DFT results

## (001) LiO2 surface (space group Pbca, orthorhombic), 11.0-Å-thick slab
PBEsol results
surface energy: 0.34 J/m2

## Ca2CdI6 (space group C2/m, monoclinic), two-dimensional crystal, 1 monolayer
HSE06+D3 results
mean distance to the nearest neighbour: 3.075 Å
height between the outermost atoms: 3.575 Å
lattice constant a: 4.425 Å
lattice constant b: 23.06 Å

## CaPdNi3B (space group P6/mmm), Al substituting for B, 1 in 6
r2SCAN results
density of states within about 0.4 eV of the Fermi level: 0.544 states/eV per atom

## Rb2NiH4 (space group I4/mmm), (100) surface, 8.8 Å film
HSE06 results
surface energy: 0.24 J/m2

## Mg4Pt2PdAg (space group R-3m, rhombohedral), neutral Pd-on-Mg antisite defect (PdMg) (14-fold site), 32 atoms per supercell, pure elements as reference
MACE-MPA-0 (machine-learned potential) results
formation energy: 0.95 eV

## In3GaAl2Te6 (space group Cm, monoclinic)
HSE06+D3 results
volume: 33.8 Å³/atom

## CaO, Si-for-O substitution (SiO), on 1 of 16 sublattice sites
r2SCAN results
substitution energy: 11.17 eV

## (110) CuAl5 surface (space group Pmmm, orthorhombic), 9.0-Å-thick slab
PBEsol results
surface energy: 0.97 J/m2

## BaHfAs2 (space group P63/mmc), neutral Hf interstitial, 32-atom cell
WC results
density of states within about 0.4 eV of the Fermi level: 0.302 states/eV per atom

## Cs2Au2SnS4 (space group C2/c, monoclinic), Bi-for-Sn substitution (BiSn), on 1 of 4 sublattice sites
mBEEF results
theoretical widest gap near the Fermi level: 1.450 eV
theoretical gap between filled and empty levels: 0.351 eV

## FeSO4F (space group C2/c, monoclinic), Ti-for-Fe substitution (TiFe), on 1 of 4 sublattice sites
r2SCAN results
remark: not the ground state
net spin moment of the cell: 14 μB
largest spin moment on one atom: 3.998 μB

## Zr2IrCo (space group Cmcm)
rVV10 results
density of states within about 0.4 eV of the Fermi level: 0.616 states/eV per atom

## ZrAuZn2 (space group F-43m, cubic), neutral Zn vacancy (VZn) (next to 4 Zn and 4 Zr), 32 atoms per supercell
PBEsol results
density of states within about 0.4 eV of the Fermi level: 0.301 states/eV per atom

## Pt4AgCu5 (space group P4/mmm), (101) surface, 10.8 Å film
HISS results
density of states within about 0.2 eV of the Fermi level: 0.314 states/eV per atom

## (11-20) Rb2RhF6 surface (space group P-3m1, trigonal), 8.8-Å-thick slab
r2SCAN results
largest spin moment on one atom: 0.677 μB

## Heusler Co2MnGa, Sn-for-Ga substitution (SnGa), on 1 of 8 sublattice sites
GAM results
density of states within about 0.4 eV of the Fermi level: 0.865 states/eV per atom
spin polarisation near the Fermi level: -19.81 %
net spin moment of the cell: 39.49 μB
largest spin moment on one atom: 3.183 μB

## (100) CaMgGa3 surface (space group I-4m2, tetragonal), 8.5-Å-thick slab
r2SCAN+D4 results
remark: doubtful
density of states within about 0.2 eV of the Fermi level: 0.357 states/eV per atom

## Ni5Au4 (space group I4/mmm)
BEEF-vdW results
remark: doubtful: it includes the strain energy of another functional's geometry
formation energy: 0.15 eV/atom

## Mg2Zn3S4Se (space group Cm)
HISS+SOC results
theoretical smallest direct gap: 3.682 eV
hole mass (harmonic mean over directions): 0.509 m_e

## (001) Mg2Au2Ag3 surface (space group C2/m, monoclinic), 12.9-Å-thick slab
r2SCAN results
density of states within about 0.2 eV of the Fermi level: 0.347 states/eV per atom

## NbZnGa (space group P4/nmm)
PET-OMat-S (machine-learned potential) results
formation energy: -0.19 eV/atom

## CdFe2O4 (space group I4_1/amd, tetragonal), neutral F interstitial (F_i), 28 atoms per supercell
r2SCAN+rVV10 results
net spin moment of the cell: 1 μB
largest spin moment on one atom: 3.967 μB

## alpha-Ti3AlC2, Na-for-Ti substitution (NaTi) (3-fold site), on 1 of 24 sublattice sites
HISS results
density of states within about 0.4 eV of the Fermi level: 0.261 states/eV per atom

## Mn2VPO7 (space group Cm), neutral Li interstitial, 33-atom cell
PBEsol results
net spin moment of the cell: 31 μB
largest spin moment on one atom: 4.049 μB